First-principles data

compound	functional	remark	hopping diffusion barrier in the easiest direction [eV]	barrier for exchange with a surface atom [eV]
single copper adatom on copper (111) with lead on a quarter of the top-layer lattice sites	r2SCAN+rVV10	not checked against measurements; the added element's arrangement is assumed	0.504	0.951
single Ru adatom on a (1×1) Cu bilayer on Ru(0001)	r2SCAN+rVV10	not checked against measurements; the adatom is metastable, as it's lower once it enters or rearranges the surface; the added element's arrangement is assumed	0.255	0.330